First-principles data

Calculations on Ta4IrZn3 [No. 47] (constrained to the Hf4IrZn3 lattice) with DFT (PBEsol) yield a calculated energy gap of 0.00 eV.
Calculations on Ga2SSe2 [No. 164] (constrained to the Sb2SSe2 lattice) with r2SCAN+rVV10 (remark: doubtful: so small a gap may close between the k-points) yield a calculated energy gap of 0.03 eV.